DFT results

## a-InGaZnO4 obtained at a quenching rate of 3 K ps⁻¹, Ga atom (bonded to 5 O; 3.98 Å from the defect) at interstitial H (charge -1; as H on metal; nearest metals In at 1.8 Å, Ga at 1.9 Å, Ga at 2.5 Å, Ga at 2.8 Å and In at 3.8 Å)
r²SCAN results
remark: such values missed their lab check; a learned potential made the glass; usually not the lowest form at this charge; includes a lasting rearrangement of the glass
quadrupole coupling C_Q of ⁷¹Ga: -21.0 MHz
field-gradient asymmetry η: 0.67